First-principles data

short-circuited Mo(110)/ZrO2(001)/Mo(110) capacitor with a polar Pca2_1 film, 8 cation planes thick, bcc Mo strained to fit the film, abrupt single-domain model, polarization counted from cubic fluorite, with 1/2 N added for each outermost cation at its top interface, at the top electrode
functional: LDA on r2SCAN+rVV10 geometries
remark: the same calculation in r2SCAN+rVV10 missed its lab check; includes any change in the interface's bonding
switching-induced shift of the electron injection barrier (P away from minus toward the electrode): 0.58 eV

a shorted capacitor of polar (Pca21) Hf0.5Zr0.5O2 (001) between W(110) electrodes, 8 cation planes thick, ordered alloy, bcc W strained to fit the film, abrupt single-domain model, polarization counted from cubic fluorite, with Ru in place of the metal of the electrode's first plane at its top interface, at the bottom electrode
functional: RPBE on r2SCAN+rVV10 geometries
remark: the same calculation in r2SCAN+rVV10 missed its lab check; an electrode reconstructed; includes any change in the interface's bonding
switching-induced shift of the electron injection barrier (P away from minus toward the electrode): -0.40 eV

shorted wurtzite-Al0.67Sc0.33N (0001) capacitor with W(110) as the lower and Al(111) as the upper electrode, 8 cation planes thick, ordered alloy with zigzag chains of the rarer cation, bcc W and fcc Al strained to fit the film, abrupt single-domain model, at the bottom electrode
functional: LDA on r2SCAN+rVV10 geometries
remark: the same calculation in r2SCAN+rVV10 missed its lab check; an electrode reconstructed; includes any change in the interface's bonding
switching-induced shift of the electron injection barrier (P away from minus toward the electrode): -0.52 eV

short-circuited Mo(110)/Hf0.5Zr0.5O2(001)/Mo(110) capacitor with a polar Pca2_1 film, 8 cation planes thick, ordered alloy, bcc Mo strained to fit the film, abrupt single-domain model, polarization counted from cubic fluorite, with 1/6 O removed for each outermost cation at its top interface, at the bottom electrode
functional: r2SCAN+rVV10
remark: this method missed its lab check; includes any change in the interface's bonding
switching-induced shift of the electron injection barrier (P away from minus toward the electrode): 0.07 eV
effective screening length λ_eff: 0.006 Å

short-circuited TiN(111)/wz-Al0.67Sc0.33N(0001)/TiN(111) heterostructure with each electrode terminated by its Ti plane, 8 cation planes thick, ordered alloy with zigzag chains of the rarer cation, rock-salt TiN strained to fit the film, abrupt single-domain model, with Hf in place of all the outermost cations at its top interface, at the bottom electrode
functional: TASK on r2SCAN+rVV10 geometries
remark: the same calculation in r2SCAN+rVV10 missed its lab check; the electrode is strained by up to 5.6%; includes any change in the interface's bonding
switching-induced shift of the electron injection barrier (P away from minus toward the electrode): -1.43 eV

shorted metal/Al0.86Sc0.14N/metal structure ((0001)-oriented wurtzite film, Co(0001) electrodes), ordered-alloy slab of 8 cation planes, minority cations forming zigzag chains, hcp Co strained to be commensurate with the slab, abrupt single-domain approximation
functional: r2SCAN+rVV10
remark: this method missed its lab check; an electrode reconstructed; includes any change in the interface's bonding
switching-induced shift of the electron injection barrier (P away from minus toward the electrode): -0.19 eV
effective screening length λ_eff: -0.007 Å

a shorted capacitor of wurtzite Al0.67Sc0.33N (0001) between Au(001) electrodes, 8 cation planes thick, ordered alloy with zigzag chains of the rarer cation, fcc Au strained to fit the film, abrupt single-domain model
functional: PBEsol on r2SCAN+rVV10 geometries
remark: the same calculation in r2SCAN+rVV10 missed its lab check; includes any change in the interface's bonding
switching-induced shift of the electron injection barrier (P away from minus toward the electrode): 0.56 eV

short-circuited Mo(110)/HfO2(001)/Mo(110) capacitor with a polar Pca2_1 film, 8 cation planes thick, bcc Mo strained to fit the film, abrupt single-domain model, polarization counted from cubic fluorite, with 1/2 O added and 1/2 H added for each outermost cation at its top interface, at the top electrode
functional: PBEsol with a finer k-mesh on r2SCAN+rVV10 geometries
remark: the same calculation in r2SCAN+rVV10 missed its lab check; includes any change in the interface's bonding
switching-induced shift of the electron injection barrier (P away from minus toward the electrode): 0.16 eV

short-circuited Ru(0001)/ZrO2(111)/Ru(0001) capacitor with a polar Pca2_1 film, 6 cation planes thick, hcp Ru strained to fit the film, abrupt single-domain model, polarization counted from cubic fluorite, with 1/2 H added for each outermost cation at its top interface, at the top electrode
functional: r2SCAN+rVV10
remark: this method missed its lab check; includes any change in the interface's bonding
switching-induced shift of the electron injection barrier (P away from minus toward the electrode): 0.00 eV
effective screening length λ_eff: 0.000 Å

short-circuited Cr(001)/PbZr0.5Ti0.5O3(001)/Cr(001) capacitor with a tetragonal P4mm film, 17 cation planes thick, ending in (Zr,Ti)O2, ordered alloy, bcc Cr strained to fit the film, abrupt single-domain model
functional: spin-polarized r2SCAN+rVV10 on geometries relaxed without spin
remark: the same calculation in r2SCAN+rVV10 missed its lab check; carriers spilled into the film in r2SCAN+rVV10, so barriers and fields reflect a pinned band edge, not the interface; includes any change in the interface's bonding
switching-induced shift of the electron injection barrier (P away from minus toward the electrode): 0.87 eV

orthorhombic (Pca2_1) Hf0.5Zr0.5O2(001) ferroelectric capacitor with Ti-terminated TiN(111) electrodes at zero bias, 8 cation planes thick, ordered alloy, rock-salt TiN strained to fit the film, single domain, polarization counted from cubic fluorite, with Ga in place of all the outermost cations and 1/2 O removed for each outermost cation at its top interface, at the bottom electrode
functional: r2SCAN+rVV10
remark: this method missed its lab check; an interface reacted; includes any change in the interface's bonding
switching-induced shift of the electron injection barrier (P away from minus toward the electrode): 0.62 eV
effective screening length λ_eff: 0.059 Å

short-circuited Cu(001)/Hf0.5Zr0.5O2(001)/Cu(001) capacitor with the film in the ferroelectric Pca2_1 phase, 8-cation-layer film, cation-ordered, fcc Cu electrodes strained to the film's lattice, monodomain, sharp interfaces, polarization referenced to the cubic fluorite phase
functional: RPBE on r2SCAN+rVV10 geometries
remark: the same calculation in r2SCAN+rVV10 missed its lab check; includes any change in the interface's bonding
switching-induced shift of the electron injection barrier (P away from minus toward the electrode): -0.34 eV

MFM capacitor at 0 V (ferroelectric: Pca21 Hf0.5Zr0.5O2 (001), both electrodes: Si-terminated CoSi2 (001)), 8 cation planes thick, ordered alloy, fluorite-type CoSi2 strained to fit the film, abrupt single-domain model, polarization counted from cubic fluorite, with 1/2 O added for each outermost cation at its top interface, at the bottom electrode
functional: TASK on r2SCAN+rVV10 geometries
remark: the same calculation in r2SCAN+rVV10 missed its lab check; the electrode is strained by up to 5.1%; includes any change in the interface's bonding
switching-induced shift of the electron injection barrier (P away from minus toward the electrode): -0.26 eV

orthorhombic (Pca2_1) ZrO2(001) ferroelectric capacitor with N-terminated ZrN(111) electrodes at zero bias, 8 cation planes thick, rock-salt ZrN strained to fit the film, single domain, polarization counted from cubic fluorite
functional: PBEsol with a finer k-mesh on r2SCAN+rVV10 geometries
remark: the same calculation in r2SCAN+rVV10 missed its lab check; the electrode is strained by up to 6.2%; an electrode reconstructed; an interface reacted; includes any change in the interface's bonding
switching-induced shift of the electron injection barrier (P away from minus toward the electrode): 0.58 eV

a shorted capacitor of polar (Pca21) Hf0.5Zr0.5O2 (001) between RuAl(110) electrodes, 8 cation planes thick, ordered alloy, CsCl-type RuAl strained to fit the film, abrupt single-domain model, polarization counted from cubic fluorite, with 1/2 O removed and 1/2 N added for each outermost cation at its top interface, at the bottom electrode
functional: PBEsol on r2SCAN+rVV10 geometries
remark: the same calculation in r2SCAN+rVV10 missed its lab check; includes any change in the interface's bonding
switching-induced shift of the electron injection barrier (P away from minus toward the electrode): -0.04 eV

wurtzite-phase Al0.86B0.14N (0001) layer between two grounded Mo-terminated MoN (0001) contacts, thickness 8 cation planes, zigzag-chain ordered alloy (minority cation), NiAs-type MoN electrodes strained to the film's lattice, monodomain
functional: r2SCAN+rVV10
remark: this method missed its lab check; the electrode is strained by up to 6.4%; an interface reacted; includes any change in the interface's bonding
switching-induced shift of the electron injection barrier (P away from minus toward the electrode): -0.18 eV
effective screening length λ_eff: -0.006 Å

short-circuited Al(001)/PbTiO3(001)/Al(001) capacitor with a tetragonal P4mm film, 16 cation planes thick, ending in TiO2 below and PbO above, fcc Al strained to fit the film, abrupt single-domain model, at the top electrode
functional: PBEsol with a finer k-mesh on r2SCAN+rVV10 geometries
remark: the same calculation in r2SCAN+rVV10 missed its lab check; carriers spilled into the film in r2SCAN+rVV10, so barriers and fields reflect a pinned band edge, not the interface; an electrode reconstructed; sensitive to the k-mesh; includes any change in the interface's bonding
switching-induced shift of the electron injection barrier (P away from minus toward the electrode): 0.02 eV

short-circuited VN(111)/wz-ZnO(0001)/VN(111) heterostructure with each electrode terminated by its V plane, slab spanning 8 cation planes, NaCl-structure VN constrained to the film's in-plane lattice, one domain
functional: PBEsol with a finer k-mesh on r2SCAN+rVV10 geometries
remark: the same calculation in r2SCAN+rVV10 missed its lab check; an electrode reconstructed; an interface reacted; carriers spilled into the film in r2SCAN+rVV10, so barriers and fields reflect a pinned band edge, not the interface; includes any change in the interface's bonding
switching-induced shift of the electron injection barrier (P away from minus toward the electrode): -0.96 eV

orthorhombic (Pca2_1) Hf0.5Zr0.5O2(001) ferroelectric capacitor with O-terminated IrO2(100) electrodes at zero bias, 8 cation planes thick, ordered alloy, rutile IrO2 strained to fit the film, abrupt single-domain model, polarization counted from cubic fluorite, with 1/2 O removed for each outermost cation at its top interface, at the top electrode
functional: spin-polarized r2SCAN+rVV10 on geometries relaxed without spin
remark: the same calculation in r2SCAN+rVV10 missed its lab check; an electrode reconstructed; includes any change in the interface's bonding
switching-induced shift of the electron injection barrier (P away from minus toward the electrode): 0.64 eV

short-circuited Pt(111)/Hf0.5Zr0.5O2(111)/Pt(111) capacitor with the film in the ferroelectric Pca2_1 phase, 6 cation planes thick, ordered alloy, fcc Pt strained to fit the film, abrupt single-domain model, polarization counted from cubic fluorite, with Al in place of all the outermost cations and 1/2 O removed for each outermost cation at its top interface, at the top electrode
functional: TASK on r2SCAN+rVV10 geometries
remark: the same calculation in r2SCAN+rVV10 missed its lab check; an electrode reconstructed; includes any change in the interface's bonding
switching-induced shift of the electron injection barrier (P away from minus toward the electrode): -0.53 eV

a shorted capacitor of wurtzite ZnO (0001) between Zr-ended ZrN(111) electrodes, 8 cation planes thick, rock-salt ZrN strained to fit the film, single domain
functional: PBEsol with a finer k-mesh on r2SCAN+rVV10 geometries
remark: the same calculation in r2SCAN+rVV10 missed its lab check; an interface reacted; sensitive to the k-mesh; a band edge is near the Fermi level in r2SCAN+rVV10, so carriers may spill into the film; includes any change in the interface's bonding
switching-induced shift of the electron injection barrier (P away from minus toward the electrode): -0.20 eV